{"compound": "Pb6CdSe7", "space_group": "R-3m", "method": "r2SCAN", "remark": "doubtful: it includes the strain energy of another functional's geometry", "formation energy [eV/atom]": -0.7}
{"compound": "TlLuTe2", "space_group": "R-3m", "method": "PET-OMat-S (machine-learned potential)", "formation energy [eV/atom]": -1.0}
{"compound": "GaSiGe2", "space_group": "P1", "system": "ordered P1 structure with 62% unlike-atom pairs", "method": "PBE+D3(BJ)", "remark": "doubtful: it includes the strain energy of another functional's geometry", "formation energy [eV/atom]": 0.2}
{"compound": "AlIn2N3", "space_group": "P3m1", "method": "MACE-MPA-0 (machine-learned potential)", "formation energy [eV/atom]": -0.4}
{"compound": "B4AlSb5", "space_group": "Imm2", "method": "optB88-vdW", "remark": "doubtful: it includes the strain energy of another functional's geometry", "formation energy [eV/atom]": 0.4}
{"compound": "ordered W0.125Mo0.875N", "space_group": "P3m1", "method": "LDA", "remark": "doubtful: it includes the strain energy of another functional's geometry", "formation energy [eV/atom]": -0.8}
{"compound": "HfAl2SrO6", "space_group": "P4/mmm", "method": "PBEsol", "formation energy [eV/atom]": -3.1}
{"compound": "Hf2Sr2SiCl5", "space_group": "Immm", "method": "PBEsol", "formation energy [eV/atom]": -1.6}
{"compound": "InSc2YN4", "space_group": "Cmme", "method": "PBEsol", "formation energy [eV/atom]": -1.4}
{"compound": "ordered Cd0.25Zn0.75Te", "space_group": "P-43m", "method": "PBEsol", "formation energy [eV/atom]": -0.4}
{"compound": "V3In3N8", "space_group": "Pm", "method": "PET-OMAD-S (machine-learned potential)", "formation energy [eV/atom]": -0.3}
{"compound": "NiPdPtRu3", "space_group": "Pmm2", "method": "PBEsol", "remark": "doubtful: it includes the strain energy of another functional's geometry", "formation energy [eV/atom]": 0.2}
{"compound": "Sb2AsPO8", "space_group": "C2", "method": "PBE", "formation energy [eV/atom]": -1.5}
{"compound": "SnSSe", "space_group": "P3m1", "system": "ordered P3m1 structure with 40% unlike-atom pairs", "method": "LDA", "remark": "doubtful: it includes the strain energy of another functional's geometry", "formation energy [eV/atom]": -0.4}
{"compound": "GaAlCu2S4", "space_group": "I-4", "method": "PBEsol", "formation energy [eV/atom]": -0.7}
{"compound": "CdTiSb2", "space_group": "R3m", "method": "PET-OMAD-S (machine-learned potential)", "formation energy [eV/atom]": 0.1}